Simulation summary

r²SCAN+rVV10 predicts that the (11-2) surface of K2Nb3Br9 (C2/m) has a surface energy of 0.24 J/m².

r²SCAN+U gives monoclinic H1 Ni1 O2 (100) (Cm, no. 8) a surface energy of 0.50 J/m².